First-principles data

Compound, Symmetry, Method, Remark, Excess enthalpy over a mechanical mixture of Cmmm RbSc2F7 and Cmmm RbGa2F7 [meV atom⁻¹]
RbScGaF7, "Amm2, orthorhombic", r²SCAN, doubtful: the cell and its end members may not have kept one structure, 11.34